First-principles data

| crystal | space group | case | functional | calculated widest gap near the Fermi level [eV] | calculated gap between filled and empty levels [eV] |
|---|---|---|---|---|---|
| LuSBr | No. 59 | - | HSEsol | 3.694 | 3.694 |
| Bi2Sb4STe8 | P1 | As substituting for Bi (next to 2 S and 4 Te), 1 in 4 | PBEsol+D3(BJ) | 0.285 | 0.285 |